r2SCAN+rVV10 gives a single N adatom on the Rh(100) surface (remark: this method missed its lab check on barriers; the program warned about an electronic state) an activation energy for adatom hopping along the easiest direction of 0.608 eV.

RPBE predicts that isolated Au(ads) on biaxially strained Cu(111) (ε = −1.5%, compressive) (remark: not checked against measurements) has an activation energy for adatom hopping along the easiest direction of 0.053 eV.

rev-vdW-DF2 predicts that a single Sn adatom on bare CoSi2(111), ending in a Si-Co-Si trilayer (remark: the same calculation in r2SCAN+rVV10 missed its lab check on barriers) has an activation energy for adatom hopping along the easiest direction of 0.594 eV.

HSE06//r2SCAN+rVV10 gives an isolated Ti adatom on a 1T-ZrS2 monolayer (remark: the same calculation in r2SCAN+rVV10 missed its lab check on barriers; the program warned about an electronic state; may depend on the cell and k-mesh) an activation energy for adatom hopping along the easiest direction of 1.019 eV.

r2SCAN+rVV10 predicts that a single Mn adatom on the Ir(100) surface (remark: this method missed its lab check on barriers) has an activation energy for adatom hopping along the easiest direction of 0.760 eV.

RPBE predicts that a single Rh adatom on the Os(0001) surface (remark: the same calculation in r2SCAN+rVV10 missed its lab check on barriers) has an activation energy for adatom hopping along the easiest direction of 0.448 eV.

PBEsol predicts that an isolated Mn adatom on a 1T-PtSe2 monolayer (remark: the same calculation in r2SCAN+rVV10 missed its lab check on barriers; the adatom is metastable, as it's lower once it enters or rearranges the surface; it may sink or react before it hops; assumes that the spin changes freely along the path) has an activation energy for adatom hopping along the easiest direction of 0.314 eV.

r2SCAN+rVV10 predicts that a single W atom adsorbed on the Pt(111) surface at 1/4 ML I coverage (remark: not checked against measurements; it has partly or wholly broken a bond of the surface; the program warned about an electronic state; the slab's magnetism may be an artefact; the added element's arrangement is assumed) has an activation energy for adatom hopping along the easiest direction of 0.330 eV.

PBEsol predicts that a single Ta adatom on the Ru(10-10) surface (remark: the same calculation in r2SCAN+rVV10 missed its lab check on barriers) has an activation energy for adatom hopping along the easiest direction of 0.284 eV, an adatom migration barrier for hopping in the second most favorable direction of 1.415 eV and an E_a (exchange mechanism, adatom with surface atom) of 1.876 eV.

rev-vdW-DF2 gives an individual zinc atom adsorbed on TiN(111) with a full fluorine adlayer continuing the nitrogen sublattice (remark: the same calculation in r2SCAN+rVV10 missed its lab check on barriers; a barrier under about 0.01 eV isn't resolved; an idealized termination) an activation energy for adatom hopping along the easiest direction of 0.001 eV.

r2SCAN+rVV10 predicts that a single Sb adatom on the Zr(0001) surface (remark: this method missed its lab check on barriers; the slab's magnetism may be an artefact) has an activation energy for adatom hopping along the easiest direction of 0.087 eV.

RPBE gives a single Co adatom on the Ag(110) surface (remark: the same calculation in r2SCAN+rVV10 missed its lab check on barriers; the adatom is metastable, as it's lower once it enters or rearranges the surface) an activation energy for adatom hopping along the easiest direction of 0.274 eV, an adatom migration barrier for hopping in the second most favorable direction of 1.080 eV and an E_a (exchange mechanism, adatom with surface atom) of 0.226 eV.

RPBE gives a single P adatom on bare β-Mo2N(001) (remark: the same calculation in r2SCAN+rVV10 missed its lab check on barriers) an activation energy for adatom hopping along the easiest direction of 2.085 eV.

RPBE predicts that a single Co adatom on a 1-ML pseudomorphic Ru overlayer on Mo(110) (remark: not checked against measurements; the adatom is partly embedded, or the surface buckles under it; probably depends on the cell's size; the added element's arrangement is assumed) has an activation energy for adatom hopping along the easiest direction of 0.443 eV and an E_a (exchange mechanism, adatom with surface atom) of 0.561 eV.

HSE06//r2SCAN+rVV10 gives a single Bi atom adsorbed on monolayer MoTe2 (remark: the same calculation in r2SCAN+rVV10 missed its lab check on barriers) an activation energy for adatom hopping along the easiest direction of 0.027 eV.

r2SCAN+rVV10 gives isolated Ta(ads) on biaxially strained Co(0001) (ε = −1.5%, compressive) (remark: not checked against measurements) an activation energy for adatom hopping along the easiest direction of 0.205 eV.

HSE06//r2SCAN+rVV10 gives Au (isolated adatom) on HfO2 (monoclinic, bare (-111) face) (remark: the same calculation in r2SCAN+rVV10 missed its lab check on barriers) an activation energy for adatom hopping along the easiest direction of 0.288 eV and an adatom migration barrier for hopping in the second most favorable direction of 0.335 eV.

r2SCAN+rVV10 predicts that an isolated aluminum adatom on the (0001) surface of titanium subjected to 3% tensile biaxial strain (remark: not checked against measurements) has an activation energy for adatom hopping along the easiest direction of 0.031 eV.

PBEsol gives a single Ge adatom on the Ta(110) surface (remark: the same calculation in r2SCAN+rVV10 missed its lab check on barriers) an activation energy for adatom hopping along the easiest direction of 0.606 eV.

r2SCAN+rVV10 gives an individual germanium atom on a bare (0001)-oriented alpha-Al2O3 substrate (remark: this method missed its lab check on barriers) an activation energy for adatom hopping along the easiest direction of 0.423 eV.

RPBE predicts that a single Mg adatom on bare ZrN(100) (remark: the same calculation in r2SCAN+rVV10 missed its lab check on barriers; the program warned about an electronic state) has an activation energy for adatom hopping along the easiest direction of 0.335 eV.

r2SCAN+rVV10 predicts that Ni/ML-WSe2 (single adatom) at 3% biaxial tension (remark: this method missed its lab check on barriers; the adatom is metastable, as it's lower once it enters or rearranges the surface) has an activation energy for adatom hopping along the easiest direction of 0.994 eV.

PBEsol gives a single Co adatom on the Zn(0001) surface (remark: the same calculation in r2SCAN+rVV10 missed its lab check on barriers; the adatom is metastable, as it's lower once it enters or rearranges the surface; functionals disagree on its spin) an activation energy for adatom hopping along the easiest direction of 0.222 eV and an E_a (exchange mechanism, adatom with surface atom) of 0.624 eV.

r2SCAN+rVV10 gives a single Ag adatom on the Al(110) surface (remark: this method missed its lab check on barriers) an activation energy for adatom hopping along the easiest direction of 0.517 eV, an adatom migration barrier for hopping in the second most favorable direction of 0.877 eV and an E_a (exchange mechanism, adatom with surface atom) of 0.381 eV.

PBEsol predicts that a single Ta adatom on the Au(111) surface (remark: the same calculation in r2SCAN+rVV10 missed its lab check on barriers; the adatom is metastable, as it's lower once it enters or rearranges the surface) has an activation energy for adatom hopping along the easiest direction of 0.097 eV and an E_a (exchange mechanism, adatom with surface atom) of 0.278 eV.

HSE06//r2SCAN+rVV10 gives a single Nb atom adsorbed on clean MgO(100) (remark: the same calculation in r2SCAN+rVV10 missed its lab check on barriers) an activation energy for adatom hopping along the easiest direction of 0.574 eV.

r2SCAN+rVV10 gives a single Cr atom adsorbed on clean AlN(10-10) (remark: this method missed its lab check on barriers; assumes that the spin changes freely along the path) an activation energy for adatom hopping along the easiest direction of 0.229 eV and an adatom migration barrier for hopping in the second most favorable direction of 0.994 eV.